| Formula | Case | Theory | Remark | Log10 of the lowest-barrier hop's rate per second (charge 0, H2 moves to another place, at 100 °C) | Log10 of the lowest-barrier hop's rate per second (charge 0, H2 moves to another place, at 250 °C) | Log10 of the lowest-barrier hop's rate per second (charge 0, H2 moves to another place, at 400 °C) |
|---|---|---|---|---|---|---|
| (H2)_i in amorphous In–Ga–Zn–O (In:Ga:Zn = 1:4:1) | mean over sites next to voids | DD-PBE0 + transition-state theory with r²SCAN prefactors | a learned potential made the glass; not checked against measurements | -3.2 | 1.3 | 3.7 |